Relaxed structures from a DFT study of O2 adsorbed on Ru(0001) precovered with 1.3 cod per nm²

They can include metastable forms and reference structures, such as a clean host or a free molecule. Learned potentials proposed many of the starting structures, and made any amorphous part.

A slab (C16H24O2Ru100), relaxed in rev-vdW-DF2 with the first 50 atoms held:
142
Lattice="13.5531 0 0 -6.7765 11.7373 0 0 0 25" pbc="T T F"
Ru 0 1.565 6
Ru 2.711 1.565 6
Ru 5.421 1.565 6
Ru 8.132 1.565 6
Ru 10.842 1.565 6
Ru -1.355 3.912 6
Ru 1.355 3.912 6
Ru 4.066 3.912 6
Ru 6.777 3.912 6
Ru 9.487 3.912 6
Ru -2.711 6.26 6
Ru 0 6.26 6
Ru 2.711 6.26 6
Ru 5.421 6.26 6
Ru 8.132 6.26 6
Ru -4.066 8.607 6
Ru -1.355 8.607 6
Ru 1.355 8.607 6
Ru 4.066 8.607 6
Ru 6.776 8.607 6
Ru -5.421 10.955 6
Ru -2.711 10.955 6
Ru 0 10.955 6
Ru 2.711 10.955 6
Ru 5.421 10.955 6
Ru 1.355 0.782 8.138
Ru 4.066 0.782 8.138
Ru 6.777 0.782 8.138
Ru 9.487 0.782 8.138
Ru 12.198 0.782 8.138
Ru 0 3.13 8.138
Ru 2.711 3.13 8.138
Ru 5.421 3.13 8.138
Ru 8.132 3.13 8.138
Ru 10.843 3.13 8.138
Ru -1.355 5.477 8.138
Ru 1.355 5.477 8.138
Ru 4.066 5.477 8.138
Ru 6.777 5.477 8.138
Ru 9.487 5.477 8.138
Ru -2.711 7.825 8.138
Ru 0 7.825 8.138
Ru 2.711 7.825 8.138
Ru 5.421 7.825 8.138
Ru 8.132 7.825 8.138
Ru -4.066 10.172 8.138
Ru -1.355 10.172 8.138
Ru 1.355 10.172 8.138
Ru 4.066 10.172 8.138
Ru 6.777 10.172 8.138
Ru -0.015 1.563 10.247
Ru -1.358 8.595 10.248
Ru 2.719 1.553 10.269
Ru 5.414 1.555 10.254
Ru 8.136 1.564 10.26
Ru 10.842 1.559 10.275
Ru -1.361 3.904 10.268
Ru 1.356 3.906 10.266
Ru 4.058 3.892 10.267
Ru 6.775 3.91 10.269
Ru 9.487 3.911 10.27
Ru -2.713 6.266 10.272
Ru 0.005 6.268 10.278
Ru 2.715 6.266 10.255
Ru 5.424 6.277 10.255
Ru 8.116 6.255 10.284
Ru -4.055 8.597 10.306
Ru 1.349 8.593 10.281
Ru 4.083 8.59 10.279
Ru 6.757 8.596 10.266
Ru 2.714 10.949 10.257
Ru 5.412 10.946 10.259
Ru -5.419 10.952 10.263
Ru -2.704 10.983 10.296
Ru -0.009 10.957 10.267
Ru 1.317 0.79 12.332
Ru 9.481 0.761 12.326
Ru 12.197 0.818 12.31
Ru 10.782 3.095 12.336
Ru 2.732 3.151 12.316
Ru 8.164 3.156 12.323
Ru 6.811 5.415 12.328
Ru 4.051 5.453 12.334
Ru 9.509 5.47 12.328
Ru -4.069 10.189 12.345
Ru 1.402 10.191 12.307
Ru 4.027 10.225 12.325
Ru 6.732 10.193 12.336
Ru 6.793 0.716 12.353
Ru 5.4 3.128 12.363
Ru -0.031 3.167 12.381
Ru -1.325 5.398 12.386
Ru 1.303 5.426 12.381
Ru -2.769 7.756 12.408
Ru 0.041 7.836 12.396
Ru 2.658 7.827 12.37
Ru 8.155 7.774 12.373
Ru -1.318 10.15 12.354
Ru 4.065 0.76 12.832
Ru 5.416 7.817 12.822
O -1.389 8.563 13.608
O 0.014 4.661 13.765
H 1.317 0.625 14.203
H 6.867 1.004 14.186
H 5.714 2.961 14.205
H 3.872 5.532 14.187
H 8.087 8.146 14.244
H 6.947 10.143 14.162
C 2.459 0.82 14.337
C 5.712 0.816 14.336
C 4.614 6.432 14.33
H 2.748 7.492 14.258
C 6.217 9.227 14.313
H -4.254 10.405 14.251
C 4.982 2.066 14.38
C 3.878 7.677 14.41
C 6.952 7.981 14.406
C -3.57 11.315 14.435
H 2.044 2.847 14.853
H 6.132 5.066 14.933
H 4.731 10.618 14.923
H -0.551 10.634 15.102
C 2.597 1.993 15.292
C 5.665 5.985 15.333
C 5.175 9.686 15.32
C -1.194 11.476 15.399
C 4.053 2.401 15.544
C 6.765 7.024 15.578
C 4.06 8.66 15.561
C -2.635 10.976 15.594
H 4.093 3.483 15.742
H 3.111 9.193 15.722
H -2.616 9.882 15.715
H 7.717 6.504 15.767
H 2.082 1.766 16.246
H 5.178 5.698 16.287
H 5.669 9.964 16.273
H 5.994 0.124 16.354
H 4.444 1.908 16.451
H 6.547 7.62 16.482
H 4.253 8.08 16.481
H -3.073 11.39 16.519

A slab (C16H24O2Ru100), relaxed in rev-vdW-DF2 with the first 50 atoms held:
142
Lattice="13.5531 0 0 -6.7765 11.7373 0 0 0 25" pbc="T T F"
Ru 0 1.565 6
Ru 2.711 1.565 6
Ru 5.421 1.565 6
Ru 8.132 1.565 6
Ru 10.842 1.565 6
Ru -1.355 3.912 6
Ru 1.355 3.912 6
Ru 4.066 3.912 6
Ru 6.777 3.912 6
Ru 9.487 3.912 6
Ru -2.711 6.26 6
Ru 0 6.26 6
Ru 2.711 6.26 6
Ru 5.421 6.26 6
Ru 8.132 6.26 6
Ru -4.066 8.607 6
Ru -1.355 8.607 6
Ru 1.355 8.607 6
Ru 4.066 8.607 6
Ru 6.776 8.607 6
Ru -5.421 10.955 6
Ru -2.711 10.955 6
Ru 0 10.955 6
Ru 2.711 10.955 6
Ru 5.421 10.955 6
Ru 1.355 0.782 8.138
Ru 4.066 0.782 8.138
Ru 6.777 0.782 8.138
Ru 9.487 0.782 8.138
Ru 12.198 0.782 8.138
Ru 0 3.13 8.138
Ru 2.711 3.13 8.138
Ru 5.421 3.13 8.138
Ru 8.132 3.13 8.138
Ru 10.843 3.13 8.138
Ru -1.355 5.477 8.138
Ru 1.355 5.477 8.138
Ru 4.066 5.477 8.138
Ru 6.777 5.477 8.138
Ru 9.487 5.477 8.138
Ru -2.711 7.825 8.138
Ru 0 7.825 8.138
Ru 2.711 7.825 8.138
Ru 5.421 7.825 8.138
Ru 8.132 7.825 8.138
Ru -4.066 10.172 8.138
Ru -1.355 10.172 8.138
Ru 1.355 10.172 8.138
Ru 4.066 10.172 8.138
Ru 6.777 10.172 8.138
Ru 4.077 3.921 10.244
Ru 1.36 8.601 10.239
Ru -0.031 1.55 10.286
Ru 2.703 1.571 10.28
Ru 5.419 1.558 10.266
Ru 8.132 1.578 10.267
Ru 10.87 1.561 10.269
Ru -1.355 3.911 10.266
Ru 1.368 3.905 10.264
Ru 6.775 3.922 10.256
Ru 9.482 3.926 10.267
Ru -2.717 6.261 10.252
Ru -0.014 6.282 10.272
Ru 2.739 6.269 10.284
Ru 5.421 6.251 10.274
Ru 8.126 6.259 10.294
Ru -4.064 8.61 10.284
Ru -1.355 8.604 10.284
Ru 4.059 8.603 10.277
Ru 6.783 8.611 10.271
Ru -5.421 10.966 10.276
Ru -2.716 10.962 10.271
Ru 0.005 10.954 10.278
Ru 2.705 10.966 10.284
Ru 5.432 10.988 10.261
Ru 1.401 0.807 12.335
Ru 4.048 0.76 12.325
Ru 6.801 0.762 12.322
Ru 9.428 0.782 12.322
Ru 2.756 3.112 12.343
Ru 5.443 3.113 12.325
Ru 8.129 3.128 12.305
Ru 1.296 5.43 12.32
Ru 9.559 5.467 12.316
Ru -2.681 7.812 12.336
Ru 5.391 7.818 12.309
Ru 8.163 7.83 12.341
Ru -4.036 10.175 12.333
Ru -1.408 10.21 12.329
Ru 4.063 10.216 12.34
Ru 10.805 3.112 12.372
Ru 0.045 3.188 12.356
Ru -1.307 5.491 12.401
Ru -0.064 7.84 12.396
Ru 2.74 7.828 12.374
Ru 6.835 10.193 12.361
Ru 1.343 10.257 12.388
Ru 4.045 5.508 12.468
Ru 6.818 5.511 12.476
Ru 12.211 0.785 12.901
O 1.348 8.643 13.571
O 0.027 4.795 13.767
H 4.305 9.925 14.137
H 5.519 2.659 14.186
H 6.614 9.948 14.164
H 10.888 3.143 14.266
C 3.995 4.305 14.32
H 5.355 8.091 14.284
C 11.264 2.052 14.433
H 3.069 3.655 14.356
C 6.918 6.543 14.403
H 7.831 7.194 14.447
C 4.708 11.009 14.361
C 6.158 11.022 14.363
H -0.398 3.013 14.585
C 7.239 5.151 14.589
C 3.678 5.679 14.618
H 9.263 1.341 14.746
C -0.881 2.04 14.724
H 8.32 4.974 14.698
H 2.602 5.849 14.746
C 5.167 3.514 14.875
C 5.739 7.291 14.994
H -5.512 11.656 15.117
C 10.243 1.298 15.268
C 6.437 4.169 15.43
C 4.489 6.586 15.528
C -6.554 11.61 15.479
C 3.847 11.566 15.492
H 2.927 10.965 15.556
H 4.752 2.866 15.675
H 7.113 3.325 15.655
H 3.81 7.398 15.839
H 6.139 7.93 15.809
C -0.248 1.273 15.874
H 10.09 1.821 16.233
H 0.614 1.852 16.241
H 6.213 4.631 16.408
H 7.001 10.923 16.35
H 4.379 11.434 16.449
H 4.74 6.045 16.457
H 12.59 1.228 16.712

A slab (C16H24O2Ru100), relaxed in rev-vdW-DF2 with the first 50 atoms held:
142
Lattice="13.5531 0 0 -6.7765 11.7373 0 0 0 25" pbc="T T F"
Ru 0 1.565 6
Ru 2.711 1.565 6
Ru 5.421 1.565 6
Ru 8.132 1.565 6
Ru 10.842 1.565 6
Ru -1.355 3.912 6
Ru 1.355 3.912 6
Ru 4.066 3.912 6
Ru 6.777 3.912 6
Ru 9.487 3.912 6
Ru -2.711 6.26 6
Ru 0 6.26 6
Ru 2.711 6.26 6
Ru 5.421 6.26 6
Ru 8.132 6.26 6
Ru -4.066 8.607 6
Ru -1.355 8.607 6
Ru 1.355 8.607 6
Ru 4.066 8.607 6
Ru 6.776 8.607 6
Ru -5.421 10.955 6
Ru -2.711 10.955 6
Ru 0 10.955 6
Ru 2.711 10.955 6
Ru 5.421 10.955 6
Ru 1.355 0.782 8.138
Ru 4.066 0.782 8.138
Ru 6.777 0.782 8.138
Ru 9.487 0.782 8.138
Ru 12.198 0.782 8.138
Ru 0 3.13 8.138
Ru 2.711 3.13 8.138
Ru 5.421 3.13 8.138
Ru 8.132 3.13 8.138
Ru 10.843 3.13 8.138
Ru -1.355 5.477 8.138
Ru 1.355 5.477 8.138
Ru 4.066 5.477 8.138
Ru 6.777 5.477 8.138
Ru 9.487 5.477 8.138
Ru -2.711 7.825 8.138
Ru 0 7.825 8.138
Ru 2.711 7.825 8.138
Ru 5.421 7.825 8.138
Ru 8.132 7.825 8.138
Ru -4.066 10.172 8.138
Ru -1.355 10.172 8.138
Ru 1.355 10.172 8.138
Ru 4.066 10.172 8.138
Ru 6.777 10.172 8.138
Ru 0.004 1.558 10.263
Ru 2.702 1.558 10.271
Ru 5.421 1.572 10.279
Ru 8.128 1.583 10.27
Ru 10.844 1.577 10.269
Ru -1.357 3.916 10.274
Ru 1.36 3.915 10.269
Ru 4.072 3.916 10.263
Ru 6.791 3.906 10.275
Ru 9.47 3.902 10.272
Ru 8.135 6.248 10.28
Ru -2.705 6.259 10.276
Ru -0.001 6.257 10.27
Ru 2.704 6.258 10.279
Ru 5.414 6.268 10.26
Ru -4.07 8.629 10.274
Ru -1.361 8.593 10.274
Ru 1.349 8.61 10.252
Ru 4.075 8.612 10.276
Ru 6.783 8.604 10.261
Ru -5.41 10.945 10.258
Ru -2.738 10.946 10.261
Ru 2.706 10.944 10.273
Ru 0.016 10.963 10.27
Ru 5.411 10.956 10.254
Ru 1.332 0.844 12.324
Ru 12.207 0.798 12.309
Ru -0.003 3.109 12.329
Ru 5.356 3.118 12.325
Ru 10.923 3.125 12.33
Ru 2.721 3.154 12.328
Ru 1.36 5.439 12.328
Ru -1.344 5.485 12.333
Ru 4.047 5.485 12.327
Ru -2.684 7.758 12.324
Ru 2.755 7.815 12.313
Ru 5.403 7.795 12.316
Ru -1.378 10.165 12.306
Ru 4.099 10.191 12.317
Ru 4.021 0.81 12.358
Ru 6.765 0.814 12.355
Ru 9.548 0.785 12.353
Ru 6.752 5.493 12.355
Ru 9.526 5.455 12.37
Ru 0.014 7.831 12.411
Ru 8.15 7.824 12.354
Ru 1.326 10.114 12.392
Ru 6.737 10.178 12.361
Ru 8.131 3.123 12.82
Ru -4.05 10.158 12.817
H 4.302 0.612 14.233
H 7.075 0.629 14.209
H 9.354 0.58 14.179
H 6.919 5.596 14.207
H 7.891 8.031 14.237
H 6.7 9.96 14.2
H -1.311 10.374 14.161
C 8.947 1.683 14.316
C 7.329 4.504 14.335
H 9.212 5.551 14.252
O 0.516 8.246 14.273
O 1.247 9.499 14.263
C -5.698 10.174 14.319
C -2.453 10.192 14.329
C 7.5 1.7 14.386
C 8.778 4.491 14.415
C -4.953 8.932 14.405
C -3.178 11.445 14.404
H 0.622 0.427 14.915
H 5.382 3.888 14.929
H -1.989 8.21 14.935
H 10.888 2.264 14.958
C 9.853 2.354 15.335
C 6.41 3.811 15.329
C -2.574 9.058 15.332
C -5.568 11.316 15.314
C 2.655 0.034 15.556
C 6.758 2.335 15.561
C 9.528 3.836 15.571
C -4.024 8.622 15.576
H 2.662 1.123 15.719
H 5.83 1.772 15.749
H 10.468 4.385 15.736
H -4.043 7.538 15.775
H 9.823 1.788 16.287
H 6.406 4.369 16.287
H -2.077 9.341 16.281
H -6.054 11.032 16.268
H 7.378 2.215 16.466
H 8.925 3.963 16.488
H -4.436 9.107 16.478
H -3.715 11.312 16.474

A slab (C16H24O2Ru100), relaxed in rev-vdW-DF2 with the first 50 atoms held:
142
Lattice="13.5531 0 0 -6.7765 11.7373 0 0 0 25" pbc="T T F"
Ru 0 1.565 6
Ru 2.711 1.565 6
Ru 5.421 1.565 6
Ru 8.132 1.565 6
Ru 10.842 1.565 6
Ru -1.355 3.912 6
Ru 1.355 3.912 6
Ru 4.066 3.912 6
Ru 6.777 3.912 6
Ru 9.487 3.912 6
Ru -2.711 6.26 6
Ru 0 6.26 6
Ru 2.711 6.26 6
Ru 5.421 6.26 6
Ru 8.132 6.26 6
Ru -4.066 8.607 6
Ru -1.355 8.607 6
Ru 1.355 8.607 6
Ru 4.066 8.607 6
Ru 6.776 8.607 6
Ru -5.421 10.955 6
Ru -2.711 10.955 6
Ru 0 10.955 6
Ru 2.711 10.955 6
Ru 5.421 10.955 6
Ru 1.355 0.782 8.138
Ru 4.066 0.782 8.138
Ru 6.777 0.782 8.138
Ru 9.487 0.782 8.138
Ru 12.198 0.782 8.138
Ru 0 3.13 8.138
Ru 2.711 3.13 8.138
Ru 5.421 3.13 8.138
Ru 8.132 3.13 8.138
Ru 10.843 3.13 8.138
Ru -1.355 5.477 8.138
Ru 1.355 5.477 8.138
Ru 4.066 5.477 8.138
Ru 6.777 5.477 8.138
Ru 9.487 5.477 8.138
Ru -2.711 7.825 8.138
Ru 0 7.825 8.138
Ru 2.711 7.825 8.138
Ru 5.421 7.825 8.138
Ru 8.132 7.825 8.138
Ru -4.066 10.172 8.138
Ru -1.355 10.172 8.138
Ru 1.355 10.172 8.138
Ru 4.066 10.172 8.138
Ru 6.777 10.172 8.138
Ru 0.007 1.561 10.25
Ru 2.709 1.569 10.272
Ru 5.448 1.557 10.271
Ru 8.115 1.554 10.261
Ru 10.856 1.569 10.28
Ru -1.351 3.909 10.272
Ru 1.361 3.91 10.28
Ru 4.059 3.917 10.268
Ru 6.781 3.912 10.271
Ru 9.505 3.91 10.265
Ru 5.436 6.249 10.263
Ru -2.711 6.265 10.262
Ru 0 6.271 10.268
Ru 2.715 6.268 10.256
Ru 8.127 6.279 10.264
Ru -4.092 8.592 10.261
Ru -1.331 8.603 10.268
Ru 1.339 8.586 10.292
Ru 4.064 8.609 10.257
Ru 6.789 8.602 10.262
Ru -5.42 10.943 10.271
Ru -2.708 10.96 10.265
Ru 0.002 10.974 10.261
Ru 2.713 10.961 10.274
Ru 5.428 10.95 10.268
Ru 1.375 0.806 12.319
Ru 4.003 0.764 12.322
Ru 9.56 0.758 12.325
Ru 12.203 0.792 12.324
Ru 2.742 3.115 12.333
Ru 8.165 3.124 12.339
Ru 10.837 3.118 12.325
Ru 4.04 5.447 12.313
Ru 9.506 5.441 12.346
Ru 6.746 5.454 12.313
Ru -2.693 7.833 12.313
Ru 2.748 7.825 12.317
Ru -4.062 10.22 12.306
Ru -1.387 10.216 12.331
Ru 4.06 10.19 12.311
Ru 0.004 3.137 12.412
Ru 5.4 3.158 12.368
Ru -1.319 5.412 12.378
Ru 1.365 5.426 12.4
Ru 5.396 7.777 12.358
Ru 1.429 10.2 12.354
Ru 6.804 10.199 12.377
Ru -0.01 7.847 12.559
Ru 6.794 0.79 12.833
Ru 8.162 7.818 12.816
O 0.017 4.684 13.731
H 8.022 3.275 14.171
H -2.693 7.627 14.191
H 5.319 8.036 14.172
H -1.173 10.044 14.189
H 6.497 9.993 14.226
C 7.613 2.179 14.325
H 5.744 3.252 14.254
H 9.714 5.665 14.255
C -3.832 7.81 14.344
O 0.122 7.824 14.292
C 6.486 7.835 14.3
H 1.097 10.053 14.25
C -0.765 11.125 14.346
C 6.166 2.19 14.42
C 9.001 6.557 14.416
C 7.216 9.084 14.383
C 0.683 11.113 14.413
H 9.566 1.609 14.941
H 6.001 5.869 14.938
H -3.407 9.798 14.92
H 4.077 0.011 14.966
C 8.536 1.511 15.33
C 6.606 6.712 15.32
C -3.975 8.95 15.336
C 5.108 0.071 15.36
C 8.22 0.027 15.564
C 5.441 1.547 15.595
C 8.047 6.241 15.563
C -5.423 9.398 15.564
H 8.048 5.154 15.74
H -5.44 10.484 15.747
H 2.385 11.216 15.716
H 4.509 2.101 15.785
H 8.515 2.071 16.287
H 6.128 7.021 16.271
H -3.481 8.685 16.292
H -1.662 11.243 16.314
H 6.068 1.669 16.496
H 8.456 6.699 16.481
H 7.708 8.922 16.466
H 0.851 11.63 16.486

A slab (C16H24Ru100), relaxed in rev-vdW-DF2 with the first 50 atoms held:
140
Lattice="13.5531 0 0 -6.7765 11.7373 0 0 0 25" pbc="T T F"
Ru 0 1.565 6
Ru 2.711 1.565 6
Ru 5.421 1.565 6
Ru 8.132 1.565 6
Ru 10.842 1.565 6
Ru -1.355 3.912 6
Ru 1.355 3.912 6
Ru 4.066 3.912 6
Ru 6.777 3.912 6
Ru 9.487 3.912 6
Ru -2.711 6.26 6
Ru 0 6.26 6
Ru 2.711 6.26 6
Ru 5.421 6.26 6
Ru 8.132 6.26 6
Ru -4.066 8.607 6
Ru -1.355 8.607 6
Ru 1.355 8.607 6
Ru 4.066 8.607 6
Ru 6.776 8.607 6
Ru -5.421 10.955 6
Ru -2.711 10.955 6
Ru 0 10.955 6
Ru 2.711 10.955 6
Ru 5.421 10.955 6
Ru 1.355 0.782 8.138
Ru 4.066 0.782 8.138
Ru 6.777 0.782 8.138
Ru 9.487 0.782 8.138
Ru 12.198 0.782 8.138
Ru 0 3.13 8.138
Ru 2.711 3.13 8.138
Ru 5.421 3.13 8.138
Ru 8.132 3.13 8.138
Ru 10.843 3.13 8.138
Ru -1.355 5.477 8.138
Ru 1.355 5.477 8.138
Ru 4.066 5.477 8.138
Ru 6.777 5.477 8.138
Ru 9.487 5.477 8.138
Ru -2.711 7.825 8.138
Ru 0 7.825 8.138
Ru 2.711 7.825 8.138
Ru 5.421 7.825 8.138
Ru 8.132 7.825 8.138
Ru -4.066 10.172 8.138
Ru -1.355 10.172 8.138
Ru 1.355 10.172 8.138
Ru 4.066 10.172 8.138
Ru 6.777 10.172 8.138
Ru 0.001 1.561 10.265
Ru 2.702 1.556 10.271
Ru 5.423 1.572 10.281
Ru 8.127 1.583 10.27
Ru 10.841 1.575 10.269
Ru -1.356 3.917 10.27
Ru 1.356 3.917 10.266
Ru 4.07 3.918 10.263
Ru 6.79 3.906 10.274
Ru 9.47 3.903 10.271
Ru -2.707 6.263 10.276
Ru 0.007 6.255 10.269
Ru 2.705 6.258 10.275
Ru 5.408 6.272 10.263
Ru 8.136 6.25 10.28
Ru -4.07 8.632 10.27
Ru -1.364 8.607 10.274
Ru 1.356 8.61 10.265
Ru 4.076 8.612 10.274
Ru 6.779 8.604 10.261
Ru -5.406 10.946 10.261
Ru -2.729 10.944 10.261
Ru 2.711 10.939 10.269
Ru 0.007 10.959 10.271
Ru 5.409 10.962 10.252
Ru 1.331 0.848 12.325
Ru 12.206 0.794 12.311
Ru -0.002 3.115 12.33
Ru 2.72 3.147 12.324
Ru 5.352 3.125 12.326
Ru 10.926 3.128 12.329
Ru -1.339 5.493 12.334
Ru 1.358 5.468 12.336
Ru 4.039 5.489 12.329
Ru -2.664 7.767 12.324
Ru 0.023 7.807 12.325
Ru 2.719 7.836 12.337
Ru 5.397 7.803 12.319
Ru -1.323 10.13 12.349
Ru 1.355 10.125 12.324
Ru 4.074 10.183 12.324
Ru 4.023 0.811 12.361
Ru 6.775 0.808 12.362
Ru 9.539 0.776 12.359
Ru 6.749 5.497 12.354
Ru 9.53 5.458 12.368
Ru 8.142 7.825 12.351
Ru 6.741 10.183 12.356
Ru 8.133 3.128 12.818
Ru -4.05 10.158 12.819
H 4.321 0.617 14.221
H 7.085 0.64 14.212
H 9.364 0.59 14.183
H 6.917 5.606 14.204
H 9.209 5.564 14.244
H 7.9 8.038 14.237
H 6.712 9.975 14.195
H -1.286 10.374 14.185
C 8.957 1.698 14.313
C 7.328 4.513 14.332
C -5.685 10.184 14.316
C -2.443 10.195 14.326
C 7.509 1.715 14.386
C 8.778 4.502 14.409
C -4.945 8.939 14.407
C -3.168 11.45 14.388
H 0.636 0.439 14.907
H 10.899 2.29 14.942
H 5.384 3.893 14.932
H -1.982 8.224 14.969
C 9.866 2.373 15.327
C 6.413 3.821 15.329
C -2.573 9.078 15.349
C -5.553 11.329 15.308
C 2.67 0.048 15.544
C 6.768 2.346 15.563
C 9.532 3.852 15.566
C -4.021 8.629 15.582
H 2.68 1.138 15.701
H 10.468 4.407 15.731
H 5.842 1.779 15.753
H -4.036 7.545 15.775
H 9.847 1.805 16.279
H 6.41 4.38 16.286
H -2.096 9.383 16.302
H -6.038 11.049 16.265
H 7.391 2.231 16.467
H 8.928 3.973 16.483
H -4.44 9.109 16.484
H -3.699 11.33 16.465
